Simulation summary

- orthorhombic ordered Rb0.5Li0.5Cl (Cmcm), (100) surface plane, thickness t = 10.2 Å: HSEsol (remark: doubtful: it includes the strain energy of another functional's geometry) surface energy 0.25 J/m²
- Co2PtNi8 (C2/m), (001) surface, 5.4 Å film: EAM (force field) surface energy 2.26 J/m²
- monoclinic SnZrS4 (P2_1), (100) surface plane, thickness t = 18.7 Å: HSE06 surface energy 0.39 J/m²
- trigonal Al2SrH2 (P-3m1), (11-20) surface plane, thickness t = 9.0 Å: vdW-DF2 (remark: doubtful: it includes the strain energy of another functional's geometry) surface energy 0.98 J/m²